First-principles data

When Ge7C in Pm is calculated with GFN1-xTB (tight binding), the wavenumber of the lowest-lying optical phonon at the Brillouin zone centre (negative if imaginary) is -99.62 1/cm. When ordered Ga0.5Al0.5BP2 in Cm is calculated with r2SCAN meta-GGA, the wavenumber of the lowest-lying optical phonon at the Brillouin zone centre (negative if imaginary) is 110.7 1/cm. We ran r2SCAN meta-GGA on Bi2Se3 in P21/m and found that its wavenumber of the lowest-lying optical phonon at the Brillouin zone centre (negative if imaginary) is 37.27 1/cm, its ⟨ε∞⟩ is 12.80 and its long-wavelength refractive index n∞ averaged over polarisation directions is 3.578. In the lab, Bi2Se3 (R-3m) shows an electronic permittivity of 29 (in the basal plane, 298 K, free-carrier (Drude) part separated, infrared reflectance oscillator fit). We ran PBEsol+D3(BJ) on MgO2 in Pa-3 (-1.5% biaxial strain in the (001) plane, other dimensions held) and found that its wavenumber of the lowest-lying optical phonon at the Brillouin zone centre (negative if imaginary) is 214.1 1/cm, its ⟨ε∞⟩ is 3.057 and its long-wavelength refractive index n∞ averaged over polarisation directions is 1.748.